Na-doped Cu(111)/bcc Ta(110) coincidence interface, one solute atom per 0.78 nm², matched at 14:10 surface cells, rotated by 10.2°, Ta strained by 3.1% and -2.7% | r²SCAN (remark: this method missed its lab check; an idealized interface, with no sites tried inside the Ta; the conductor would break within itself first) | change in Griffith work of interfacial separation per solute atom (Rice-Wang, negative if embrittling), solute on the copper fracture surface: -2.38 eV | work of separation with solute minus that without, per area (solute on the Cu side of the fracture): -0.49 J m⁻²
Ga segregant at the Ta-terminated Cu(111)/WC-type TaN(0001) coincidence interface, one solute atom per 0.66 nm², matched at 4:3 surface cells, rotated by 30°, TaN strained by -0.6% and -0.6% | RPBE (remark: the same calculation in r2SCAN missed its lab check; an idealized interface, with no sites tried inside the TaN; the conductor would break within itself first) | free-surface minus interface segregation energy per solute atom (Rice-Wang, negative = embrittling), with the solute on the TaN fracture surface: -0.28 eV
Cl at the Σ5 (210)[001] symmetric tilt grain boundary in bcc W, one solute atom per 0.90 nm² | RPBE (remark: only its sign in r2SCAN was checked against measurements; the fracture surfaces are metastable) | Rice-Wang embrittlement energy per solute atom, signed negative for embrittlers and positive for cohesion enhancers, solute not redistributed after cleavage: -4.48 eV
(11-22) twin boundary of WC-structure TaN doped with H on an interstitial site, one solute atom per 0.84 nm² | r²SCAN (remark: not checked against measurements; the host has moments that may be an artifact) | change in ideal work of separation per segregant atom, Rice-Wang thermodynamic model, segregant at its most favourable site on either fracture surface (negative if embrittling): -0.64 eV | work of separation with solute minus that without, per area (solute at the most stable site of either fracture surface): -0.12 J m⁻² | surface segregation energy from an interstitial site in bulk TaN, solute at its most stable site on either fracture surface (negative if bound): -2.15 eV
Ir segregated at the Σ3 (111)[1-10] symmetric tilt grain boundary in fcc Cu, one solute atom per 0.66 nm² | GGA-PBEsol (remark: only its sign in r2SCAN was checked against measurements) | change in ideal work of separation per segregant atom, Rice-Wang thermodynamic model, segregant at its most favourable site on either fracture surface (negative if embrittling): 0.12 eV
zinc atom replacing rhodium at the Σ3 [1-10](111) symmetric tilt grain boundary in RhAl of CsCl type, one solute atom per 0.61 nm² | r²SCAN (remark: not checked against measurements; the fracture surfaces are metastable) | change in ideal work of separation per segregant atom, Rice-Wang thermodynamic model, segregant at its most favourable site on either fracture surface (negative if embrittling): -1.22 eV | work of separation with solute minus that without, per area (solute at the most stable site of either fracture surface): -0.32 J m⁻² | free surface segregation energy E_seg (bulk RhAl substitutional reference, solute in its lowest-energy site on either fracture surface, exothermic negative): -2.54 eV
Ru substituting for Si at the coincidence interface of tetragonal MoSi2(110) with Si-terminated 3C-SiC(111), one solute atom per 0.71 nm², matched at 4:9 surface cells, rotated by 0.1°, SiC strained by -2% and -2.3% | RPBE (remark: the same calculation in r2SCAN missed its lab check; an idealized interface, with no sites tried inside the SiC; includes a transfer of charge that parted faces wouldn't have) | free-surface minus interface segregation energy per solute atom (Rice-Wang, negative = embrittling), with the solute on the SiC fracture surface: 0.56 eV
Rh at the Cu(111)/TiN(111) coincidence interface with N-terminated TiN, one solute atom per 0.66 nm², matched at 4:3 surface cells, rotated by 30°, TiN strained by -2.4% and -2.4% | RPBE (remark: the same calculation in r2SCAN missed its lab check; an idealized interface, with no sites tried inside the TiN) | change in Griffith work of interfacial separation per solute atom (Rice-Wang, negative if embrittling), solute on the copper fracture surface: 0.09 eV
Mn in place of Cu at the θ-CuAl2(001) (Al-terminated)/TiN(001) coincidence interface, one solute atom per 0.72 nm², matched at 1:4 surface cells, rotated by 0°, TiN strained by 0.3% and 0.3% | r²SCAN (remark: this method missed its lab check; an idealized interface, with no sites tried inside the TiN) | free-surface minus interface segregation energy per solute atom (Rice-Wang, negative = embrittling), with the solute on the TiN fracture surface: 3.10 eV | W_sep(segregated) − W_sep(clean) per unit area, solute on the TiN fracture surface: 0.69 J m⁻²
interstitial C at the coincidence interface of Si-terminated CoSi2(111) with bcc Ta(110), one solute atom per 1.22 nm², matched at 5:8 surface cells, rotated by 24.7°, Ta strained by 0.5% and -1.5% | GGA-PBEsol (remark: the same calculation in r2SCAN missed its lab check; an idealized interface, with no sites tried inside the Ta; it's nearly two separate defects in one place; on the faces it's nearly two separate defects; the conductor would break within itself first) | free-surface minus interface segregation energy per solute atom (Rice-Wang, negative = embrittling), with the solute on the CoSi2 fracture surface: 1.71 eV
Ar-doped Σ9 (114)[1-10] symmetric tilt grain boundary in bcc Mo, one solute atom per 0.84 nm² | GGA-PBEsol (remark: only its sign in r2SCAN was checked against measurements) | Rice-Wang embrittlement energy per solute atom, signed negative for embrittlers and positive for cohesion enhancers, solute not redistributed after cleavage: -4.75 eV
Hf segregant at the Ta-terminated Mo(110)/WC-type TaN(0001) coincidence interface, one solute atom per 1.05 nm², matched at 15:14 surface cells, rotated by 0.4°, TaN strained by 1.4% and -0.7% | RPBE (remark: the same calculation in r2SCAN missed its lab check; an idealized interface, with no sites tried inside the TaN) | change in Griffith work of interfacial separation per solute atom (Rice-Wang, negative if embrittling), solute on the molybdenum fracture surface: -0.77 eV
As substituting for Si at the coincidence interface of tetragonal MoSi2(110) with O-terminated α-quartz SiO2(0001), one solute atom per 1.59 nm², matched at 9:7 surface cells, rotated by 19°, SiO2 strained by 4.4% and 4% | GGA-PBEsol (remark: the same calculation in r2SCAN missed its lab check; an idealized interface, with no sites tried inside the SiO2; the partner has distorted; the conductor would break within itself first; the fracture surfaces are metastable; the bare oxygen-rich face may have a lower form) | free-surface minus interface segregation energy per solute atom (Rice-Wang, negative = embrittling), with the solute on the MoSi2 fracture surface: -1.47 eV
Ru substituting for Al at the coincidence interface of NiAl(110) with Ru(0001), one solute atom per 0.93 nm², matched at 8:15 surface cells, rotated by 30°, Ru strained by -0.2% and -2.2% | RPBE (remark: the same calculation in r2SCAN missed its lab check; an idealized interface, with no sites tried inside the Ru; the conductor would break within itself first) | free-surface minus interface segregation energy per solute atom (Rice-Wang, negative = embrittling), with the solute on the NiAl fracture surface: 0.18 eV
interfacial Ti at coincident Cu(111)/w-AlN(0001) (Al-terminated), one solute atom per 0.72 nm², matched at 13:9 surface cells, rotated by 13.9°, AlN strained by -2.2% and -2.2% | r²SCAN (remark: this method missed its lab check; an idealized interface, with no sites tried inside the AlN; the conductor would break within itself first) | change in Griffith work of interfacial separation per solute atom (Rice-Wang, negative if embrittling), solute on the copper fracture surface: 0.14 eV | work of separation with solute minus that without, per area (solute on the Cu side of the fracture): 0.03 J m⁻²
C substituting for Si at the tetragonal WSi2(110)/N-terminated TiN(111) coincidence interface, one solute atom per 0.71 nm², matched at 4:9 surface cells, rotated by 0.2°, TiN strained by 1.2% and 0.4% | r²SCAN (remark: this method missed its lab check; an idealized interface, with no sites tried inside the TiN; the fracture surfaces are metastable) | free-surface minus interface segregation energy per solute atom (Rice-Wang, negative = embrittling), with the solute on the WSi2 fracture surface: -0.21 eV | W_sep(segregated) − W_sep(clean) per unit area, solute on the WSi2 fracture surface: -0.05 J m⁻²
interfacial Ta at coincident Rh(111)/w-AlN(000-1) (N-terminated), one solute atom per 0.75 nm², matched at 4:3 surface cells, rotated by 30°, AlN strained by -0.1% and -0.1% | r²SCAN (remark: this method missed its lab check; an idealized interface, with no sites tried inside the AlN) | change in Griffith work of interfacial separation per solute atom (Rice-Wang, negative if embrittling), solute on the rhodium fracture surface: 0.28 eV | work of separation with solute minus that without, per area (solute on the Rh side of the fracture): 0.06 J m⁻²
Zn occupying a Ni site at the coincidence-site-lattice Σ9 (221)[1-10] symmetric tilt boundary in CsCl-type NiAl, one solute atom per 0.74 nm² | RPBE (remark: not checked against measurements; the cut leaves faces that lie above the crystal's plain ones) | Rice-Wang embrittlement energy per solute atom, signed negative for embrittlers and positive for cohesion enhancers, solute not redistributed after cleavage: -0.83 eV
Sn segregated at the Σ3 (111)[1-10] symmetric tilt grain boundary in fcc Ir, one solute atom per 0.77 nm² | GGA-PBEsol (remark: only its sign in r2SCAN was checked against measurements) | change in ideal work of separation per segregant atom, Rice-Wang thermodynamic model, segregant at its most favourable site on either fracture surface (negative if embrittling): -2.03 eV
Sn at the Rh(111)/TiN(111) coincidence interface with N-terminated TiN, one solute atom per 1.00 nm², matched at 16:13 surface cells, rotated by 13.9°, TiN strained by -0.4% and -0.4% | r²SCAN (remark: this method missed its lab check; an idealized interface, with no sites tried inside the TiN; the host has moments that may be an artifact) | free-surface minus interface segregation energy per solute atom (Rice-Wang, negative = embrittling), with the solute on the TiN fracture surface: -0.81 eV | W_sep(segregated) − W_sep(clean) per unit area, solute on the TiN fracture surface: -0.13 J m⁻²
interstitial B at the coincidence interface of B20 CoSi(001) with O-terminated α-quartz SiO2(0001), one solute atom per 1.54 nm², matched at 8:7 surface cells, rotated by 0°, SiO2 strained by 2.9% and 1.8% | GGA-PBEsol (remark: the same calculation in r2SCAN missed its lab check; an idealized interface, with no sites tried inside the SiO2; the partner has distorted; the host has moments that may be an artifact; the interface was relaxed in a higher electronic state; the conductor would break within itself first; the fracture surfaces are metastable; the bare oxygen-rich face may have a lower form) | free-surface minus interface segregation energy per solute atom (Rice-Wang, negative = embrittling), with the solute on the CoSi fracture surface: 0.42 eV
Ti at the Σ5 (210)[001] symmetric tilt grain boundary in fcc Al, one solute atom per 0.89 nm² | GGA-PBEsol (remark: only its sign in r2SCAN was checked against measurements; may depend on the cell's size) | change in ideal work of separation per segregant atom, Rice-Wang thermodynamic model, segregant at its most favourable site on either fracture surface (negative if embrittling): 0.23 eV
Mg at the (21-31) twin boundary in hcp Ru, one solute atom per 0.93 nm² | RPBE (remark: only its sign in r2SCAN was checked against measurements) | change in ideal work of separation per segregant atom, Rice-Wang thermodynamic model, segregant at its most favourable site on either fracture surface (negative if embrittling): -1.41 eV
Ge at the coincidence interface of Cu(111) with Ta-terminated trigonal Ta2N(0001), one solute atom per 0.72 nm², matched at 13:9 surface cells, rotated by 13.9°, Ta2N strained by -1.2% and -1.2% | GGA-PBEsol (remark: the same calculation in r2SCAN missed its lab check; an idealized interface, with no sites tried inside the Ta2N; the conductor would break within itself first) | change in Griffith work of interfacial separation per solute atom (Rice-Wang, negative if embrittling), solute on the copper fracture surface: -0.47 eV